Simulation summary

According to r2SCAN+rVV10, a t-Hf₀.₅Zr₀.₅O₂ (110) slab in vacuum (P42/nmc, 6 cation layers) (hkl relative to a 3.6 Å × 3.6 Å × 5.2 Å cell, alternating Hf and Zr cation planes, each surface covered with 2 HCl per 26 Å² cell) (remark: not checked against measurements; the bare film is only metastable; it may have no barrier to the lower form; only metastable) has a mean HCl uptake energy per molecule, relative to the adsorbate-free film (negative if downhill) of -1.802 eV.

According to r2SCAN+rVV10, a substrate-free film of 6 cation layers cut parallel to (0001) from a wurtzite-type AlN crystal (P63mc) (2×2 supercell, 2 F⁻ adsorbed on the positive surface and as many H⁺ on the negative surface per 33 Å² cell) (remark: not checked against measurements; includes the effect of the field from its faces' net charge; the bare film is only metastable) has an adsorption energy ΔE_ads of HF on the bare slab, normalized per pair of surface charges added (negative if stabilizing) of -6.363 eV.